{"formula": "GaBP2", "sg": "P3m1, #156", "case": "(11-20)-oriented surface, 7.1 Å thick", "xc": "HSE06@PBE", "CBM depth below vacuum [eV]": 3.90}
{"formula": "In2AsSb", "sg": "R3m", "xc": "PBE", "cell length a [Å]": 4.534, "lattice constant c [Å]": 44.41}
{"formula": "PbSnS2", "sg": "C2/m, #12", "case": "(100)-oriented surface, 20.6 Å thick", "xc": "PBE", "CBM depth below vacuum [eV]": 3.71}
{"formula": "K2ZrO3", "sg": "Pnma, #62", "case": "neutral interstitial O, periodic cell with 24 atoms", "xc": "PBE0@PBE", "calculated largest Eg near the Fermi energy [eV]": 6.156, "calculated ε(lowest unoccupied) − ε(highest occupied) [eV]": 6.156}
{"formula": "phi-AgIn2", "xc": "r2SCAN", "ΔHf [eV per atom]": -0.04}
{"formula": "Cd4ZnS3Se2", "sg": "Cm, #8", "case": "As at the S position (site 1 of 3), 1 of 9 replaced", "xc": "WC", "remark": "doubtful: the moment doesn't fit the electron count, so bands are partly filled on this k-mesh", "cell spin magnetic moment [Bohr magnetons]": 0.541, "largest local magnetic moment (spin contribution) [Bohr magnetons]": 0.082}
{"formula": "VW2Si6", "sg": "Immm, #71", "case": "(001)-oriented surface, 4.8 Å thick", "xc": "r2SCAN", "remark": "doubtful: it includes the strain energy of another functional's geometry", "surface energy γ [J/m^2]": 2.90}
{"formula": "SnZnSSe", "sg": "R3m, #160", "case": "two-dimensional crystal, 3-layer-thick film", "xc": "rev-vdW-DF2", "remark": "doubtful", "CBM depth below vacuum [eV]": 4.20}
{"formula": "ordered Ge0.25Si0.75", "sg": "Pmma, #51", "case": "P at the Si position (site 3 of 3), 1 of 24 replaced", "xc": "TPSS", "calculated largest Eg near the Fermi energy [eV]": 0.310, "calculated ε(lowest unoccupied) − ε(highest occupied) [eV]": 0.000}
{"formula": "BeZnO2", "sg": "P3m1", "xc": "MACE-MPA-0 (machine-learned potential)", "average volume per atom [Å3/atom]": 9.6}
{"formula": "ordered Sn0.25Si0.75O2", "sg": "P2, #3", "xc": "PBE+D3", "electron band mass [mₑ]": 0.35}
{"formula": "NaCl", "case": "(110)-oriented surface, 11.9 Å thick", "xc": "WC", "remark": "doubtful: it includes the strain energy of another functional's geometry", "surface energy γ [J/m^2]": 0.38, "expt.": "NaCl (Fm-3m): surface energy = 0.3 J/m² (in air, splitting)"}
{"formula": "2H-MoTe2", "case": "two-dimensional crystal, 3-layer-thick film", "xc": "rev-vdW-DF2", "electron band mass [mₑ]": 0.53}
{"formula": "3C-SiC", "sg": "F-43m", "case": "neutral F interstitial, 54-atom cell", "xc": "LDA", "remark": "doubtful: the moment doesn't fit the electron count, so bands are partly filled on this k-mesh", "cell spin magnetic moment [Bohr magnetons]": 0.670, "largest local magnetic moment (spin contribution) [Bohr magnetons]": 0.013}
{"formula": "Ga5Al2As7", "sg": "Cm, #8", "case": "neutral As vacancy (site 2 of 7), periodic cell with 42 atoms", "xc": "PBEsol", "remark": "doubtful", "cell spin magnetic moment [Bohr magnetons]": 0.331, "largest local magnetic moment (spin contribution) [Bohr magnetons]": 0.037}
{"formula": "Si3C2Ge", "sg": "P21", "xc": "MACE-MPA-0 (machine-learned potential)", "average volume per atom [Å3/atom]": 13.4}